Within DFT-HSE06, monoclinic Zr6C3O2 (C2/m, No. 12) is found to have a DOS near EF (about ±0.4 eV) of 0.241 states/eV per atom. MgNbIrNi (F-43m) was studied in DFT-HSE06, where its DOS near EF (about ±0.4 eV) equals 0.622 states/eV per atom. Within r²SCAN+SOC, the C_i⁰ defect in rhombohedral Ba6AgN (R-3, No. 148) (32-atom cell) is found to have a DOS near EF (about ±0.4 eV) of 1.060 states/eV per atom. The Y_Zr defect in monoclinic ZrTiIr (C2/m, No. 12) (1 in 12) was studied in DFT-PBEsol (remark: doubtful: it relaxed to a cell whose proportions differ from the given one's by over 8%), where its DOS near EF (about ±0.4 eV) equals 0.805 states/eV per atom. Within rVV10, Sb substituting for Pt (site 4 of 4) in Pt4SSe7 (P3m1) (1 in 12) is found to have a DOS near EF (about ±0.4 eV) of 0.267 states/eV per atom. CaYPt4In2 (P-6m2) was studied in DFT-HSE06, where its DOS near EF (about ±0.4 eV) equals 0.370 states/eV per atom. The Cu_Ag⁰ defect (next to 8 Ag and 4 Cu) in tetragonal Ag7Cu (I4/mmm, No. 139) (32-atom cell) was studied in DFT-r2SCAN, where its DOS near EF (about ±0.4 eV) equals 0.268 states/eV per atom. Within MS0, the La_Y defect in cubic YHfCo4 (F-43m, No. 216) (1 in 4) is found to have a DOS near EF (about ±0.4 eV) of 0.590 states/eV per atom, a spin polarization around the Fermi energy of 1.79 %, a total spin magnetic moment of the cell of 13.11 μ_B and a maximum local spin moment of 1.053 μ_B.